DFT results

GGA-PBEsol run on Ag3Sn(100) in Pmmn, t_film = 9.6 Å finished: average DOS within approximately ±0.2 eV of the Fermi level = 0.268 states/eV per atom
PBE+D3(BJ) run on HfTaSe4 in C2/m, sheet, 1-layer (remark: doubtful) finished: average DOS within approximately ±0.2 eV of the Fermi level = 0.386 states/eV per atom
r²SCAN run on TiAl(010) in C2/m, t_film = 13.2 Å finished: average DOS within approximately ±0.2 eV of the Fermi level = 0.647 states/eV per atom
vdW-DF-cx run on Co3Cu2(001) in Immm, t_film = 12.6 Å finished: average DOS within approximately ±0.2 eV of the Fermi level = 1.033 states/eV per atom, spin polarisation near the Fermi level = -67.54 %, maximum spin magnetic moment on a single atom = 1.601 μ_B
WC run on WMo2(001) in Fmmm, t_film = 20.0 Å finished: average DOS within approximately ±0.2 eV of the Fermi level = 0.717 states/eV per atom
GGA-PBEsol run on ZrN in P63/mmc finished: average DOS within approximately ±0.2 eV of the Fermi level = 0.370 states/eV per atom, avg. Fermi velocity vF = 4.650 10⁵ m/s
GGA-PBE run on Y3Si2I in P-3m1 finished: average DOS within approximately ±0.2 eV of the Fermi level = 0.314 states/eV per atom
LDA run on Heusler TiCo2Sn(110), t_film = 6.5 Å finished: average DOS within approximately ±0.2 eV of the Fermi level = 0.704 states/eV per atom, spin polarisation near the Fermi level = 3.39 %, maximum spin magnetic moment on a single atom = 0.497 μ_B